Relaxed structures from a DFT study of Pd on Y's site in YAl3N4 (Cm)

They can include metastable forms and reference structures, such as a clean host or a free molecule. Learned potentials proposed many of the starting structures, and made any amorphous part.

A periodic cell (Al27N36PdY8, charge +1), relaxed in HSE06 with forces of up to 0.11 eV/Å left:
72
Lattice="0 -9.8123 0 9.1326 0 5.0285 -8.6343 -4.9061 5.0669" pbc="T T T"
Y 0.022 -6.666 0.036
Y 0.023 -3.144 0.037
N 0.144 -4.906 1.243
N 0.105 -8.455 1.359
N 0.105 -1.355 1.361
Al 1.866 -8.261 2.095
Al 1.835 -4.904 2.055
Al 1.866 -1.548 2.095
Al -1.327 -4.907 2.385
Al -1.393 -11.363 2.464
Al -1.392 -8.263 2.463
N -1.185 -6.571 3.351
N 4.719 -4.908 3.423
N -1.184 -3.243 3.352
N -1.279 -9.813 3.536
N 4.78 -8.213 3.462
N 4.781 -1.603 3.459
N 1.312 -8.196 3.943
N 1.285 -4.904 3.918
N 1.311 -1.612 3.944
N -4.675 -9.808 3.976
N -4.64 -6.52 3.98
N -4.642 -3.287 3.979
Al 0.419 -6.556 4.415
Al 0.418 -3.252 4.416
Al -5.546 -11.46 4.475
Al 0.382 -9.81 4.496
Al -5.547 -8.159 4.474
Al 6.386 -8.162 4.49
Al -5.543 -4.904 4.504
Al 6.351 -4.904 4.456
Al 6.387 -1.646 4.487
Y 3.24 -8.173 5.048
Y -2.663 -6.534 5.026
Y 3.207 -4.905 5.031
Y -2.665 -3.277 5.024
Y 3.242 -1.637 5.045
Y -2.777 -9.817 5.115
N -2.574 -11.487 6.402
N 3.318 -9.813 6.388
N -2.575 -8.142 6.4
N 3.331 -6.529 6.399
N -2.501 -4.905 6.402
N 3.331 -3.28 6.399
N -5.865 -11.486 6.528
N 0.088 -9.81 6.517
N 6.007 -8.19 6.498
N -5.866 -8.133 6.527
N 0.104 -6.561 6.451
N -5.753 -4.904 6.533
N 6.011 -4.904 6.489
N 0.106 -3.249 6.452
N 6.008 -1.618 6.496
Al -0.861 -11.444 7.14
Al 5.019 -9.81 7.138
Al -0.862 -8.179 7.139
Al 5.046 -6.527 7.129
Al -0.764 -4.905 7.087
Al 5.046 -3.281 7.129
Al -4.035 -11.478 7.527
Al 1.843 -9.814 7.515
Al -4.035 -8.15 7.528
Al 1.817 -6.577 7.46
Al -3.989 -4.907 7.503
Al 1.817 -3.236 7.461
N 1.961 -11.456 8.492
N 1.96 -8.17 8.491
N 1.853 -4.907 8.454
N -1.386 -11.446 9.025
N -1.386 -8.174 9.025
N -1.185 -4.903 9
Pd 0.596 -4.908 10.027

A periodic cell (Al27N36PdY8, net moment 3 μB), relaxed in HSE06:
72
Lattice="0 -9.8123 0 9.1326 0 5.0285 -8.6343 -4.9061 5.0669" pbc="T T T"
N 0.15 -8.315 1.321
N 0.145 -4.906 1.272
N 0.15 -1.497 1.32
Al 1.869 -8.232 2.067
Al 1.84 -4.904 2.055
Al 1.868 -1.576 2.067
Al -1.35 -8.232 2.426
Al -1.322 -4.907 2.409
Al -1.349 -1.582 2.426
N -1.196 -6.562 3.387
N 4.713 -4.908 3.424
N -1.195 -3.252 3.387
N -1.238 -9.813 3.476
N 4.737 -8.185 3.45
N 4.735 -1.63 3.451
N 1.301 -8.182 3.939
N 1.289 -4.903 3.929
N 1.3 -1.625 3.938
N -4.644 -9.809 3.967
N -4.634 -6.527 3.985
N -4.634 -3.279 3.985
Al 0.409 -6.547 4.435
Al 0.409 -3.261 4.435
Al -5.527 -11.451 4.478
Al 0.395 -9.81 4.468
Al -5.527 -8.169 4.478
Al 6.35 -8.171 4.475
Al -5.549 -4.904 4.533
Al 6.337 -4.904 4.453
Al 6.35 -1.637 4.475
Y 3.223 -8.168 5.045
Y -2.677 -6.531 5.034
Y 3.211 -4.906 5.034
Y -2.677 -3.282 5.034
Y 3.222 -1.644 5.046
Y -8.616 -11.53 5.064
Y -2.73 -9.813 5.073
Y -8.617 -8.094 5.064
N -2.569 -11.468 6.39
N 3.342 -9.812 6.375
N -2.569 -8.158 6.39
N 3.336 -6.525 6.402
N -2.529 -4.907 6.403
N 3.336 -3.287 6.402
N -5.832 -11.463 6.52
N 0.097 -9.811 6.508
N -5.833 -8.157 6.52
N 6.012 -8.176 6.501
N 0.109 -6.545 6.495
N 6.018 -4.904 6.495
N 0.109 -3.265 6.496
N 6.012 -1.632 6.5
N -5.747 -4.904 6.555
Al -0.861 -11.448 7.138
Al 5.044 -9.811 7.126
Al -0.862 -8.175 7.138
Al 5.051 -6.528 7.137
Al -0.817 -4.905 7.143
Al 5.051 -3.28 7.136
Al -4.04 -11.463 7.514
Al 1.866 -9.814 7.5
Al -4.04 -8.165 7.514
Al 1.848 -6.548 7.511
Al -4.008 -4.908 7.519
Al 1.848 -3.267 7.511
N 1.993 -11.446 8.48
N 1.992 -8.181 8.48
N 1.947 -4.907 8.53
N -1.411 -11.444 9.012
N -1.412 -8.175 9.012
N -1.387 -4.903 9.012
Pd 0.469 -4.907 10.026

A periodic cell (Al27N36PdY8, charge -1, net moment 2 μB), relaxed in HSE06:
72
Lattice="0 -9.8123 0 9.1326 0 5.0285 -8.6343 -4.9061 5.0669" pbc="T T T"
N 0.138 -4.907 1.251
N 0.135 -8.313 1.378
N 0.136 -1.499 1.379
Al 1.826 -4.905 2.049
Al 1.838 -8.243 2.081
Al 1.838 -1.566 2.081
Al -1.342 -11.387 2.441
Al -1.342 -8.239 2.441
Al -1.313 -4.907 2.408
N 4.746 -8.19 3.445
N -1.205 -6.552 3.401
N 4.714 -4.908 3.429
N -1.203 -3.261 3.401
N 4.746 -1.626 3.443
N -1.252 -9.813 3.515
N 1.283 -4.904 3.928
N 1.304 -11.433 3.974
N -4.652 -9.809 3.972
N 1.304 -8.187 3.973
N -4.638 -6.53 3.974
N -4.638 -3.276 3.974
Al 0.402 -6.551 4.444
Al 0.403 -3.257 4.444
Al -5.534 -11.455 4.474
Al 0.39 -9.811 4.492
Al -5.535 -8.165 4.474
Al 6.374 -8.197 4.466
Al -5.583 -4.904 4.49
Al 6.347 -4.904 4.458
Al 6.374 -1.612 4.465
Y 3.237 -8.18 5.039
Y -2.688 -6.539 5.034
Y 3.207 -4.904 5.034
Y -2.688 -3.274 5.033
Y 3.239 -1.631 5.038
Y -8.613 -11.579 5.076
Y -2.747 -9.814 5.09
Y -8.613 -8.046 5.077
N -2.571 -11.469 6.4
N 3.345 -9.812 6.386
N -2.572 -8.159 6.4
N 3.353 -6.541 6.375
N -2.534 -4.907 6.379
N 3.353 -3.268 6.376
N -5.837 -11.464 6.523
N 0.093 -9.811 6.525
N -5.836 -8.157 6.522
N 6.015 -8.183 6.507
N 0.1 -6.55 6.482
N 6.019 -4.904 6.496
N 0.1 -3.26 6.483
N 6.015 -1.624 6.505
N -5.753 -4.905 6.554
Al -0.862 -11.451 7.145
Al 5.049 -9.81 7.131
Al -0.862 -8.171 7.145
Al 5.056 -6.537 7.126
Al 5.056 -3.271 7.126
Al -0.821 -4.905 7.153
Al -4.044 -11.467 7.519
Al 1.865 -9.813 7.509
Al -4.044 -8.161 7.52
Al 1.852 -6.541 7.487
Al -4.005 -4.907 7.506
Al 1.851 -3.272 7.487
N 1.977 -4.906 8.409
N 1.993 -11.451 8.473
N 1.992 -8.175 8.473
N -1.41 -11.447 9.017
N -1.41 -8.173 9.018
N -1.382 -4.904 8.983
Pd 0.55 -4.907 9.997

A periodic cell (Al27N36PdY8, charge -2, net moment 1 μB), relaxed in HSE06:
72
Lattice="0 -9.8123 0 9.1326 0 5.0285 -8.6343 -4.9061 5.0669" pbc="T T T"
Y 0.029 -6.726 0.017
Y 0.03 -3.119 0.018
N 0.149 -4.923 1.233
N 0.226 -8.323 1.405
N 0.228 -1.522 1.406
Al 1.834 -4.922 2.04
Al 1.899 -8.272 2.097
Al 1.901 -1.573 2.097
Al -1.298 -8.278 2.412
Al -1.289 -4.924 2.408
Al -1.297 -1.568 2.411
N 4.727 -8.181 3.448
N -1.181 -6.575 3.395
N 4.726 -4.926 3.44
N -1.181 -3.272 3.394
N 4.727 -1.669 3.447
N -1.219 -9.829 3.524
N 1.291 -4.921 3.923
N -4.633 -9.826 3.985
N 1.335 -8.203 4.001
N -4.632 -6.553 3.988
N -4.631 -3.287 3.987
N 1.336 -1.639 4.002
Al 0.417 -6.573 4.449
Al 0.419 -3.269 4.448
Al -5.523 -11.471 4.487
Al 0.419 -9.828 4.503
Al -5.523 -8.184 4.487
Al 6.363 -8.206 4.464
Al -5.611 -4.921 4.53
Al 6.359 -4.922 4.466
Al 6.364 -1.637 4.465
Y -2.678 -6.567 5.015
Y 3.211 -4.92 5.037
Y -2.677 -3.281 5.016
Y -2.721 -9.83 5.091
Pd 8.659 -9.83 5.148
Y 3.255 -8.195 5.072
Y 3.257 -1.653 5.073
N -2.532 -4.925 6.329
N -2.557 -11.484 6.404
N 3.354 -9.829 6.413
N -2.558 -8.177 6.405
N 3.354 -6.544 6.39
N 3.356 -3.302 6.393
N -5.807 -11.469 6.526
N 0.104 -9.828 6.54
N -5.805 -8.188 6.527
N 6.001 -8.186 6.526
N 0.111 -6.563 6.491
N 6.03 -4.921 6.51
N 0.112 -3.283 6.491
N 6.002 -1.655 6.523
N -5.693 -4.922 6.584
Al 5.061 -9.827 7.145
Al 5.054 -6.547 7.144
Al -0.822 -4.923 7.132
Al 5.055 -3.295 7.145
Al -0.849 -11.474 7.154
Al -0.85 -8.184 7.155
Al -4.036 -11.475 7.521
Al 1.87 -9.831 7.531
Al -4.036 -8.188 7.522
Al 1.873 -6.514 7.542
Al -3.949 -4.925 7.53
Al 1.872 -3.335 7.542
N 2.004 -11.472 8.487
N 2.003 -8.189 8.488
N 1.985 -4.924 8.493
N -1.557 -4.921 8.868
N -1.408 -11.46 9.021
N -1.409 -8.195 9.022

A periodic cell (Al27N36PdY8, charge -3), relaxed in HSE06:
72
Lattice="0 -9.8123 0 9.1326 0 5.0285 -8.6343 -4.9061 5.0669" pbc="T T T"
N 0.131 -4.912 1.226
N 0.16 -8.277 1.323
N 0.162 -1.546 1.323
Al 1.82 -8.266 2.038
Al 1.812 -4.913 2.023
Al 1.822 -1.563 2.037
Al -1.288 -8.238 2.395
Al -1.304 -4.914 2.391
Al -1.286 -1.59 2.395
N -1.201 -6.547 3.393
N 4.69 -4.918 3.44
N -1.198 -3.277 3.395
N -1.234 -9.82 3.487
N 4.679 -8.142 3.462
N 4.68 -1.694 3.461
N 1.292 -8.204 3.949
N 1.302 -4.913 3.917
N -4.636 -9.818 3.963
N 6.912 -9.818 3.985
N -4.568 -6.559 4.018
N -4.568 -3.263 4.015
N 1.289 -1.625 3.952
Al 0.403 -6.561 4.427
Al 0.403 -3.266 4.429
Al -5.509 -11.465 4.486
Al 0.392 -9.82 4.468
Al -5.509 -8.173 4.487
Al 6.306 -8.175 4.513
Al 6.331 -4.914 4.457
Al 6.308 -1.651 4.511
Al -5.509 -4.913 4.572
Y -2.733 -9.826 5.06
Y 3.191 -8.178 5.053
Y -2.624 -6.543 5.071
Y 3.211 -4.915 5.067
Y -2.625 -3.294 5.071
Y 3.192 -1.647 5.052
N -2.577 -11.456 6.406
N 3.365 -9.819 6.378
N -2.578 -8.196 6.405
N 0.096 -6.59 6.435
N 3.359 -6.554 6.397
N -2.51 -4.919 6.419
N 3.36 -3.272 6.396
N 0.1 -3.242 6.442
N -5.821 -11.456 6.504
N 0.103 -9.821 6.531
N -5.821 -8.184 6.505
N 6.01 -8.17 6.542
N 6.012 -4.912 6.502
N 6.012 -1.655 6.54
N -5.705 -4.914 6.585
Al -0.863 -11.46 7.147
Al 5.069 -9.819 7.123
Al -0.863 -8.183 7.145
Al 5.059 -6.548 7.162
Al 5.059 -3.277 7.161
Al -0.806 -4.915 7.297
Al -4.07 -11.459 7.513
Al 1.897 -9.822 7.52
Al -4.07 -8.189 7.513
Al 1.843 -6.511 7.549
Al 1.846 -3.319 7.548
Al -3.949 -4.918 7.586
N 2.198 -4.914 8.446
N 2.036 -11.455 8.467
N 2.035 -8.189 8.468
N -1.443 -11.448 9.015
N -1.445 -8.192 9.014
Pd 0.365 -4.927 9.439
Y 0.517 -11.612 10.065
Y 0.515 -8.024 10.063

A periodic cell (Al27N36PdY8, charge +3, net moment 2 μB), relaxed in HSE06 with forces of up to 0.59 eV/Å left:
72
Lattice="0 -9.8123 0 9.1326 0 5.0285 -8.6343 -4.9061 5.0669" pbc="T T T"
Y 0.037 -6.633 0.11
Y 0.026 -2.918 0.131
N 0.145 -4.799 1.216
N 0.204 -8.433 1.479
Al 1.833 -4.894 2.043
Al 1.982 -8.241 2.077
Al -1.337 -4.872 2.356
Al 2.554 -1.613 2.358
Al -1.711 -11.346 2.514
Al -1.384 -8.184 2.528
N -1.148 -3.14 3.245
N -1.205 -6.5 3.389
N 4.52 -1.659 3.383
N -1.266 -9.842 3.485
N 4.702 -8.165 3.48
N 4.741 -4.94 3.471
N 1.246 -8.192 3.892
N 1.282 -4.889 3.904
N 1.403 -1.607 3.878
N -4.647 -9.82 4.008
N -4.653 -6.554 4.004
N -4.583 -3.3 4.037
N 7.253 -3.259 4.014
Al 0.466 -3.226 4.339
Al 0.401 -6.519 4.425
Al 6.248 -1.694 4.421
Al -5.518 -11.472 4.509
Al 0.404 -9.847 4.455
Al -5.548 -8.197 4.507
Al 6.304 -8.14 4.474
Al 6.371 -4.92 4.5
Al -5.405 -4.918 4.63
Y 3.158 -8.201 5.043
Y 3.196 -4.948 5.05
Y -2.578 -3.283 5.029
Y -2.733 -9.824 5.143
Y -2.689 -6.577 5.053
Y 3.239 -11.493 5.234
Pd 8.392 -9.729 5.389
N -2.575 -11.506 6.417
N 3.273 -9.78 6.446
N -2.525 -8.169 6.447
N 3.319 -6.58 6.424
N -2.512 -4.924 6.368
N -5.849 -11.46 6.526
N 0.096 -9.844 6.512
N -5.782 -8.184 6.529
N 6.03 -8.201 6.527
N 0.143 -6.562 6.515
N 5.997 -4.92 6.52
N 3.266 -3.391 6.501
N 0.093 -3.282 6.499
N 5.843 -1.644 6.474
N -5.64 -4.886 6.571
Al -0.822 -4.944 7.121
Al -0.867 -11.463 7.178
Al 4.963 -9.76 7.177
Al -0.824 -8.2 7.185
Al 5.037 -6.541 7.157
Al 4.987 -3.365 7.189
Al 1.76 -13.05 7.527
Al -4.048 -11.465 7.53
Al -3.988 -8.268 7.535
Al 1.837 -6.694 7.489
Al -3.912 -4.841 7.536
Al 1.8 -9.843 7.576
N 1.96 -11.488 8.547
N 1.909 -8.233 8.58
N 1.938 -4.919 8.663
N -1.542 -4.972 8.947
N -1.371 -11.465 9.062
N 1.244 -5.63 9.519

A periodic cell (Al27N36PdY8, charge +3), relaxed in HSE06 with forces of up to 0.32 eV/Å left:
72
Lattice="0 -9.8123 0 9.1326 0 5.0285 -8.6343 -4.9061 5.0669" pbc="T T T"
Y 0.022 -6.584 0.07
Y 0.024 -2.921 0.165
N 0.141 -4.774 1.24
N 0.145 -8.345 1.382
Al 1.86 -8.249 2.105
Al 1.827 -4.9 2.054
Al -1.338 -4.878 2.367
Al 2.558 -1.619 2.379
Al -1.711 -11.34 2.515
Al -1.353 -8.191 2.483
N -1.153 -3.133 3.245
N -1.188 -6.506 3.385
N 4.508 -1.66 3.382
N -1.245 -9.84 3.466
N 4.728 -8.162 3.462
N 4.725 -4.942 3.469
N 1.276 -4.889 3.916
N 1.401 -1.61 3.893
N 7.043 -0.069 3.886
N -4.645 -9.826 4.024
N 1.285 -8.186 3.967
N -4.631 -6.567 4.021
N 7.236 -6.548 3.987
N -4.599 -3.316 4.044
N 7.249 -3.262 4.035
Al 0.462 -3.226 4.33
Al 0.413 -6.538 4.423
Al 6.245 -1.694 4.442
Al -5.526 -11.477 4.531
Al 0.419 -9.826 4.464
Al -5.543 -8.203 4.526
Al 6.302 -8.132 4.489
Al 6.35 -4.919 4.505
Al -5.323 -4.939 4.689
Y 3.208 -8.212 5.032
Y -2.654 -6.598 5.047
Y 3.189 -4.954 5.047
Y -2.581 -3.282 5.022
Y -2.715 -9.816 5.13
Y 3.243 -11.486 5.237
Pd 8.537 -9.719 5.214
N -2.537 -4.93 6.348
N -2.589 -11.5 6.401
N 3.325 -6.589 6.422
N -5.877 -11.467 6.537
N 0.085 -9.848 6.529
N 3.272 -9.778 6.456
N -5.794 -8.183 6.534
N -2.528 -8.179 6.459
N 6.01 -8.194 6.532
N 0.125 -6.561 6.545
N 5.992 -4.924 6.529
N 3.266 -3.393 6.491
N 0.079 -3.288 6.521
N 5.843 -1.645 6.486
N -5.675 -4.885 6.589
Al -0.855 -4.939 7.125
Al -0.891 -11.458 7.182
Al 4.962 -9.752 7.189
Al -0.837 -8.211 7.21
Al 5.043 -6.555 7.161
Al 4.982 -3.374 7.19
Al 1.835 -6.772 7.429
Al -3.925 -14.652 7.537
Al 1.761 -13.018 7.499
Al -4.066 -11.47 7.517
Al -3.998 -8.271 7.534
Al 1.799 -9.844 7.571
N 1.977 -11.489 8.534
N 1.9 -8.234 8.597
N 1.979 -4.968 8.616
N 1.352 -5.555 9.523

A periodic cell (Al27N36PdY8, net moment 1 μB), relaxed in HSE06:
72
Lattice="0 -9.8123 0 9.1326 0 5.0285 -8.6343 -4.9061 5.0669" pbc="T T T"
Y 0.018 -6.677 0.032
Y 0.021 -3.13 0.029
N 0.138 -4.904 1.234
N 0.115 -8.429 1.374
N 0.13 -1.382 1.374
Al 1.827 -4.906 2.048
Al 1.859 -8.266 2.093
Al 1.866 -1.549 2.094
Al -1.375 -11.364 2.45
Al -1.324 -4.908 2.387
Al -1.383 -8.265 2.452
N -1.186 -6.568 3.356
N 4.716 -4.908 3.42
N -1.184 -3.247 3.357
N 4.752 -1.618 3.449
N -1.276 -9.817 3.537
N 4.751 -8.198 3.451
N 1.283 -4.906 3.918
N -4.672 -9.815 3.978
N 1.303 -8.195 3.956
N -4.636 -6.535 3.975
N -4.639 -3.282 3.975
N 1.305 -1.62 3.959
Al 0.41 -6.555 4.428
Al 0.411 -3.259 4.429
Al -5.548 -11.465 4.474
Al 0.382 -9.814 4.498
Al -5.545 -8.166 4.473
Al 6.372 -8.193 4.47
Al -5.565 -4.911 4.491
Al 6.349 -4.905 4.454
Al 6.373 -1.616 4.47
Y 3.233 -8.193 5.043
Y -2.669 -6.54 5.019
Pd -8.512 -4.904 5.016
Y 3.209 -4.914 5.029
Y -2.671 -3.28 5.017
Y 3.237 -1.634 5.045
Y -2.773 -9.814 5.112
N -2.576 -11.486 6.401
N 3.325 -9.82 6.396
N -2.575 -8.146 6.401
N 3.341 -6.547 6.38
N -2.526 -4.908 6.374
N 3.34 -3.282 6.383
N -5.864 -11.481 6.524
N 0.085 -9.815 6.523
N 6.005 -8.193 6.506
N -5.86 -8.145 6.525
N 0.098 -6.556 6.466
N -5.741 -4.906 6.549
N 6.013 -4.907 6.49
N 0.1 -3.262 6.469
N 6.008 -1.622 6.502
Al -0.864 -11.453 7.144
Al 5.028 -9.816 7.139
Al -0.863 -8.174 7.144
Al 5.048 -6.54 7.126
Al -0.81 -4.906 7.132
Al 5.047 -3.281 7.125
Al -4.044 -11.478 7.523
Al 1.846 -9.82 7.517
Al -4.043 -8.154 7.522
Al 1.836 -6.557 7.472
Al -3.994 -4.908 7.504
Al 1.834 -3.271 7.474
N 1.942 -4.92 8.432
N 1.964 -11.465 8.487
N 1.967 -8.176 8.486
N -1.397 -11.45 9.025
N -1.396 -8.169 9.026
N -1.334 -4.9 8.989

A periodic cell (Al27N36PdY8, charge +2, net moment 1 μB), relaxed in DD-RSH-CAM with forces of up to 0.18 eV/Å left:
72
Lattice="0 -9.8123 0 9.1326 0 5.0285 -8.6343 -4.9061 5.0669" pbc="T T T"
Y 0.02 -6.634 0.018
Y 0.021 -3.196 0.016
N 0.106 -8.446 1.3
N 0.143 -4.914 1.26
N 0.105 -1.384 1.299
Al 1.909 -8.253 2.073
Al 1.84 -4.913 2.056
Al 1.908 -1.574 2.072
Al -1.422 -8.258 2.449
Al -1.338 -4.915 2.386
Al -1.421 -11.386 2.45
N -1.192 -6.585 3.349
N 4.715 -4.917 3.426
N -1.192 -3.246 3.351
N -1.265 -9.822 3.483
N 4.778 -8.212 3.472
N 4.775 -1.621 3.471
N 1.302 -8.201 3.894
N 1.287 -4.913 3.913
N 1.298 -1.624 3.892
N -4.663 -9.818 3.964
N -4.634 -6.527 3.991
N -4.636 -3.297 3.991
Al 0.418 -6.561 4.394
Al 0.417 -3.266 4.395
Al -5.536 -11.463 4.47
Al 0.382 -9.818 4.454
Al -5.536 -8.175 4.469
Al 6.363 -8.134 4.51
Al -5.508 -4.913 4.532
Al 6.336 -4.913 4.452
Al 6.361 -1.691 4.509
Y 3.222 -8.178 5.042
Y -2.657 -6.529 5.044
Pd -8.57 -4.916 5.041
Y 3.201 -4.915 5.037
Y -2.66 -3.303 5.044
Y 3.218 -1.655 5.04
Y -2.758 -9.823 5.09
N -2.57 -11.489 6.388
N 3.317 -9.824 6.366
N -2.572 -8.157 6.388
N 3.319 -6.535 6.409
N -2.48 -4.916 6.449
N 3.32 -3.295 6.411
N -5.858 -11.491 6.52
N 0.091 -9.819 6.494
N 5.998 -8.189 6.499
N -5.86 -8.148 6.519
N 0.117 -6.57 6.465
N -5.743 -4.913 6.538
N 6.005 -4.913 6.492
N 0.12 -3.258 6.466
N 5.999 -1.638 6.498
Al -0.864 -11.448 7.131
Al 5.007 -9.82 7.127
Al -0.866 -8.193 7.13
Al 5.034 -6.525 7.141
Al -0.74 -4.913 7.089
Al 5.034 -3.301 7.141
Al 1.822 -13.037 7.472
Al -4.02 -11.477 7.524
Al 1.851 -9.823 7.493
Al -4.021 -8.169 7.525
Al 1.823 -6.608 7.47
Al -3.977 -4.916 7.53
N 1.967 -11.453 8.491
N 1.968 -8.192 8.49
N 1.868 -4.917 8.531
N -1.389 -11.447 9.02
N -1.39 -8.188 9.02
N -1.177 -4.911 9.061

A periodic cell (Al27N36PdY8, charge +1), relaxed in DD-RSH-CAM with forces of up to 0.13 eV/Å left:
72
Lattice="0 -9.8123 0 9.1326 0 5.0285 -8.6343 -4.9061 5.0669" pbc="T T T"
Y 0.023 -6.66 0.03
Y 0.024 -3.151 0.032
N 0.141 -4.906 1.247
N 0.095 -8.447 1.351
N 0.095 -1.363 1.352
Al 1.858 -8.26 2.09
Al 1.83 -4.904 2.056
Al 1.858 -1.549 2.09
Al -1.325 -4.907 2.391
Al -1.392 -11.365 2.464
Al -1.392 -8.262 2.463
N -1.187 -6.571 3.358
N 4.721 -4.908 3.426
N -1.186 -3.243 3.359
N -1.276 -9.813 3.531
N 4.785 -8.212 3.465
N 4.785 -1.603 3.462
N 1.308 -8.196 3.938
N 1.284 -4.904 3.918
N 1.307 -1.612 3.938
N -4.673 -9.808 3.973
N -4.64 -6.52 3.98
N -4.641 -3.287 3.979
Al 0.416 -6.555 4.412
Al 0.416 -3.252 4.414
Al -5.544 -11.459 4.47
Al 0.379 -9.81 4.49
Al -5.547 -8.16 4.469
Al 6.386 -8.157 4.493
Al -5.542 -4.904 4.499
Al 6.349 -4.904 4.456
Al 6.386 -1.651 4.491
Y 3.238 -8.173 5.044
Y -2.664 -6.532 5.032
Pd -8.526 -4.908 5.004
Y 3.205 -4.905 5.029
Y -2.666 -3.279 5.03
Y 3.239 -1.638 5.041
Y -2.774 -9.818 5.11
N -2.573 -11.484 6.4
N 3.319 -9.813 6.382
N -2.575 -8.145 6.398
N 3.332 -6.531 6.393
N -2.497 -4.905 6.413
N 3.332 -3.278 6.394
N -5.866 -11.486 6.529
N 0.088 -9.81 6.517
N 6.005 -8.189 6.503
N -5.868 -8.134 6.529
N 0.105 -6.561 6.457
N -5.76 -4.904 6.537
N 6.01 -4.904 6.494
N 0.107 -3.249 6.459
N 6.006 -1.619 6.5
Al -0.863 -11.444 7.138
Al 5.015 -9.81 7.135
Al -0.865 -8.179 7.138
Al 5.041 -6.526 7.13
Al -0.76 -4.904 7.095
Al 5.041 -3.281 7.13
Al -4.028 -11.477 7.529
Al 1.849 -9.814 7.511
Al -4.029 -8.152 7.529
Al 1.824 -6.575 7.46
Al -3.987 -4.907 7.507
Al 1.824 -3.238 7.461
N 1.86 -4.907 8.449
N 1.966 -11.456 8.49
N 1.964 -8.171 8.488
N -1.387 -11.445 9.025
N -1.387 -8.175 9.024
N -1.176 -4.903 9.017

A periodic cell (Al27N36PdY8, net moment 3 μB), relaxed in DD-RSH-CAM with forces of up to 0.11 eV/Å left:
72
Lattice="0 -9.8123 0 9.1326 0 5.0285 -8.6343 -4.9061 5.0669" pbc="T T T"
N 0.148 -8.299 1.316
N 0.143 -4.906 1.277
N 0.148 -1.513 1.315
Al 1.863 -8.229 2.065
Al 1.838 -4.904 2.056
Al 1.862 -1.579 2.065
Al -1.345 -8.229 2.427
Al -1.32 -4.907 2.414
Al -1.344 -1.586 2.426
N -1.194 -6.561 3.393
N 4.715 -4.907 3.425
N -1.194 -3.252 3.393
N -1.233 -9.813 3.472
N 4.739 -8.185 3.451
N 4.738 -1.63 3.451
N 1.3 -8.182 3.938
N 1.289 -4.903 3.93
N 1.299 -1.625 3.937
N -4.643 -9.809 3.966
N -4.634 -6.527 3.984
N -4.634 -3.278 3.984
Al 0.409 -6.546 4.434
Al 0.408 -3.261 4.434
Al -5.527 -11.45 4.475
Al 0.395 -9.81 4.464
Al -5.527 -8.169 4.475
Al 6.35 -8.171 4.472
Al -5.549 -4.904 4.531
Al 6.335 -4.904 4.45
Al 6.349 -1.636 4.472
Y 3.222 -8.168 5.043
Y -2.68 -6.53 5.035
Y 3.212 -4.906 5.033
Y -2.68 -3.283 5.035
Y 3.222 -1.644 5.044
Y -8.617 -11.521 5.061
Y -2.726 -9.813 5.069
Y -8.617 -8.103 5.061
N -2.569 -11.466 6.387
N 3.343 -9.812 6.372
N -2.57 -8.16 6.388
N 3.335 -6.526 6.4
N -2.533 -4.907 6.403
N 3.335 -3.287 6.4
N -5.832 -11.462 6.522
N 0.096 -9.811 6.511
N -5.833 -8.159 6.522
N 6.011 -8.176 6.505
N 0.108 -6.544 6.502
N 6.017 -4.904 6.499
N 0.108 -3.265 6.502
N 6.012 -1.632 6.504
N -5.754 -4.904 6.558
Al -0.865 -11.447 7.137
Al 5.042 -9.811 7.125
Al -0.865 -8.175 7.137
Al 5.047 -6.528 7.136
Al -0.823 -4.905 7.144
Al 5.047 -3.28 7.136
Al -4.034 -11.462 7.514
Al 1.873 -9.814 7.498
Al -4.034 -8.165 7.514
Al 1.853 -6.546 7.513
Al -4.009 -4.908 7.519
Al 1.853 -3.269 7.513
N 1.996 -11.446 8.479
N 1.996 -8.181 8.48
N 1.948 -4.907 8.536
N -1.412 -11.443 9.012
N -1.413 -8.175 9.012
N -1.383 -4.903 9.016
Pd 0.471 -4.907 10.034

A periodic cell (Al27N36PdY8, charge -1, net moment 2 μB), relaxed in DD-RSH-CAM:
72
Lattice="0 -9.8123 0 9.1326 0 5.0285 -8.6343 -4.9061 5.0669" pbc="T T T"
N 0.137 -4.907 1.261
N 0.132 -8.291 1.373
N 0.132 -1.521 1.373
Al 1.829 -8.237 2.079
Al 1.825 -4.904 2.052
Al 1.829 -1.572 2.078
Al -1.336 -11.392 2.44
Al -1.336 -8.234 2.441
Al -1.312 -4.907 2.416
N 4.746 -8.189 3.444
N -1.205 -6.55 3.41
N 4.716 -4.908 3.43
N -1.203 -3.263 3.409
N 4.746 -1.626 3.442
N -1.244 -9.813 3.508
N 1.284 -4.904 3.93
N 1.302 -11.434 3.972
N -4.65 -9.808 3.97
N 1.302 -8.186 3.971
N -4.636 -6.532 3.971
N -4.636 -3.274 3.971
Al 0.401 -6.55 4.445
Al 0.402 -3.258 4.444
Al -5.533 -11.454 4.47
Al 0.39 -9.81 4.488
Al -5.534 -8.165 4.47
Al 6.373 -8.198 4.461
Al -5.576 -4.904 4.482
Al 6.344 -4.904 4.456
Al 6.373 -1.61 4.46
Y 3.235 -8.18 5.037
Y -2.691 -6.54 5.037
Y 3.209 -4.904 5.034
Y -2.69 -3.273 5.036
Y 3.237 -1.632 5.036
Y -8.615 -11.567 5.074
Y -2.742 -9.815 5.083
Y -8.615 -8.059 5.076
N -2.571 -11.465 6.398
N 3.346 -9.812 6.382
N -2.572 -8.163 6.397
N 3.353 -6.542 6.371
N -2.54 -4.906 6.38
N 3.353 -3.268 6.372
N -5.836 -11.461 6.524
N 0.093 -9.81 6.528
N -5.835 -8.16 6.524
N 6.014 -8.183 6.51
N 0.099 -6.549 6.489
N 6.019 -4.904 6.501
N 0.1 -3.261 6.49
N 6.014 -1.625 6.508
N -5.764 -4.905 6.554
Al -0.864 -11.451 7.144
Al 5.047 -9.81 7.13
Al -0.865 -8.172 7.144
Al 5.053 -6.539 7.124
Al 5.053 -3.269 7.124
Al -0.83 -4.904 7.157
Al -4.038 -11.466 7.519
Al 1.873 -9.813 7.507
Al -4.038 -8.162 7.52
Al 1.859 -6.538 7.489
Al -4.009 -4.907 7.506
Al 1.858 -3.275 7.489
N 1.985 -4.906 8.412
N 1.997 -11.452 8.474
N 1.995 -8.174 8.474
N -1.411 -11.447 9.016
N -1.411 -8.173 9.016
N -1.381 -4.904 8.988
Pd 0.548 -4.907 10.012
